Simulation summary

amorphous InGaZnO4 with 6.9 OH per nm², band of the O-H stretch of hydrogen-bonded OH bonded to Ga and Hf (one mode per cell) at the reacting site after the step O-HfCl3* + H2O → O-HfCl2(OH)* + HCl (earlier: HfCl4 binds at O-H and loses Cl as HCl), 1.2 nm² cell; DFT-PBEsol (remark: not checked against measurements; one small patch, and a learned potential made the glass; other bonds also changed, which the equation doesn't show; the product may have lower forms; rough, from few k-points); absolute IR intensity A per cell (E ∥ surface, both directions summed) 1800 km/mol
Ge(110) surface with all other sites capped by H, band of the wag of H bonded to B and Ge (mixed with the rock of BH2 bonded to two Ge; twist of BH2 bonded to two Ge; one mode per cell) at the reacting site after the step B2H6(g) → BH3* + BH3(g) (at two bonded surface atoms (bare Ge and bare Ge)), computational cell 1.4 nm² in area; rev-vdW-DF2 (remark: not checked against measurements; the product may have lower forms); per-cell infrared absorption intensity for light polarized normal to the surface 0.2 km/mol
adsorbate-free Mo(110), band of the symmetric Mo-O stretch of OH bonded to three Mo (one mode per cell) at the reacting site after the step H2O → OH* + H* (H2O dissociates at a bond to H), computational cell 1.1 nm² in area; rev-vdW-DF2 (remark: not checked against measurements; the product may have lower forms); per-cell infrared absorption intensity for light polarized normal to the surface 0.5 km/mol
adsorbate-free Ir(111), band of the C-C stretch of CH bonded to two C and Co (mixed with the bend of CH bonded to two C and Co; the higher in wavenumber of 2 such; 2 modes per cell) at the reacting site after the step CoCp(CO)2 → Co(C5H5)(CO)* + CO*, computational cell 1.0 nm² in area; r²SCAN+rVV10 (remark: not checked against measurements; the product may have lower forms); per-cell infrared absorption intensity for light polarized normal to the surface 0.3 km/mol
Si(001)(2×1)-H, band of the wag of SiH2 bonded to two Si (2 modes per cell) at the reacting site before the step H* + H* → H2(g) (with one atom from each of two neighbouring top atoms that aren't dimerised (SiH-H and SiH-H); each site atom also has an outer H), computational cell 2.4 nm² in area; r²SCAN+rVV10 (remark: not checked against measurements); per-cell infrared absorption intensity for light polarized normal to the surface 0.0 km/mol
hydroxylated monoclinic HfO2(-111), with 2.3 terminal OH and 2.3 bridging OH per nm², band of the antisymmetric Hf-O stretch of O bonded to three Hf and Mo (mixed with the symmetric Mo-F stretch of F bonded to Hf and Mo; the 2nd highest in wavenumber of 3 such; one mode per cell) at the reacting site after the step O-MoF5* + H2O → O-MoF4(OH)* + HF (earlier: MoF6 binds at O-H and loses F as HF), 1.3 nm² cell; DFT-PBEsol (remark: not checked against measurements; other bonds also changed, which the equation doesn't show; the product may have lower forms; rough, from few k-points); absolute IR intensity A per cell (E ∥ surface, both directions summed) 18 km/mol
α-cristobalite SiO2(101) slab bearing 4.9 single silanols (≡Si-OH) per square nanometer of surface, band of the symmetric Mo-Cl stretch of Cl bonded to Mo (one mode per cell) at the reacting site before the step O-MoCl4* + BEt3 → O-MoEtCl3* + BEt2Cl (earlier: MoCl5 binds at O-H and loses Cl as HCl), computational cell 1.6 nm² in area; rev-vdW-DF2 (remark: not checked against measurements; less sure, as it couples to atoms that were held); per-cell infrared absorption intensity for light polarized normal to the surface 15 km/mol
NH2/NH-terminated β-Si3N4(0001) (6.0 NH2 nm⁻², 6.0 NH nm⁻²), band of the N-H stretch of weakly hydrogen-bonded NH bonded to two Si (one mode per cell) at the reacting site after the step Ru(chd)(CO)3 → Ru(chd)(CO)2* + CO (chd = 1,3-cyclohexadiene), computational cell 1.5 nm² in area; r²SCAN+rVV10 (remark: not checked against measurements; the product may have lower forms); per-cell infrared absorption intensity for light polarized normal to the surface 6.5 km/mol
bare Ru(0001), band of the skeletal bend at N bonded to two C and two Ru (mixed with the antisymmetric Ru-N stretch of N bonded to two C and two Ru; the 2nd highest in wavenumber of 3 such; one mode per cell) at the reacting site before the step NMe2* → MeN=CH2* + H* (earlier: NMe2 is adsorbed alone), 1.0 nm² cell; DFT-PBEsol (remark: not checked against measurements); per-cell infrared absorption intensity for light polarized normal to the surface 0.0 km/mol
hydroxylated α-Al2O3(0001), with 15.3 bridging OH per nm², band of the Al-O stretch of OH bonded to two Al and Hf (the higher in wavenumber of 2 such; one mode per cell) at the reacting site before the step O-H* + (O)2HfCl2* → (O)3HfCl* + HCl (earlier: HfCl4 binds at O-H and loses Cl as HCl, then the grafted group loses Cl as HCl to another O-H), 1.4 nm² cell; r²SCAN+rVV10 (remark: not checked against measurements; less sure, as it couples to atoms that were held); per-cell infrared absorption intensity for light polarized normal to the surface 28 km/mol
bare hexagonal-structure La2O3(0001) slab, band of the C-H stretch of CH3 bonded to N (the 3rd highest in wavenumber of 3 such; one mode per cell) at the reacting site after the step SiMe3(NMe2) → SiMe3* + NMe2*, computational cell 1.2 nm² in area; rev-vdW-DF2 (remark: not checked against measurements; the product may have lower forms); per-cell infrared absorption intensity for light polarized normal to the surface 6.9 km/mol
AlN(10-10) with all Al on-top sites singly occupied by NH2 and all N on-top sites by H, band of the rock of NH2 bonded to Al (the higher in wavenumber of 2 such; one mode per cell) at the reacting site after the step N-H* + Hf(NMe2)4 → N-Hf(NMe2)3* + HNMe2, computational cell 0.9 nm² in area; DFT-PBEsol (remark: not checked against measurements; the product may have lower forms); per-cell infrared absorption intensity for light polarized normal to the surface 11 km/mol
(2×1)-O on W(110), 0.5 ML, threefold hollow adsorption, band of the umbrella of CH3 bonded to Si (3 modes per cell) at the reacting site after the step SiMe3(NMe2) → SiMe3* + NMe2*, computational cell 1.1 nm² in area; rev-vdW-DF2 (remark: not checked against measurements; the product may have lower forms); per-cell infrared absorption intensity for light polarized normal to the surface 11 km/mol